| compound | space group | theory | electronic dielectric constant | wavenumber of the lowest optical phonon at the Γ point [cm-1] | wavenumber of the highest vibrational mode at the Brillouin zone center with TO–LO splitting [cm-1] | lowest polar phonon frequency [cm-1] |
|---|---|---|---|---|---|---|
| CaSnO3 (calcium stannate) | Imma, no. 74 | r²SCAN | 3.90 | 50 | 766 | 50 |